r²SCAN run on Sr2Lu4Hg3O11 (R-3m) finished: volume = 16.1 Å³ per atom
PBE run on EuIr4B4 (P4_2/n) finished: bulk modulus = 224 GPa